Computed values

Task: estimate the PBEsol result for GeSi₅ (P3m1) (-2.25% biaxial strain in the (0001) plane).
Answer: computed VBM–CBM gap 0.20 eV

Q: What does HSE06 give for Ga₂Se₂Te (I4₁md)?
A: The computed VBM–CBM gap is 2.62 eV.

Q: What does PBE0 give for CsCuCdS2 (Cmme)?
A: The computed VBM–CBM gap is 3.87 eV.

Task: estimate the HISS+SOC result for Mg₂PtAg (P4/mmm).
Answer: computed VBM–CBM gap 0.00 eV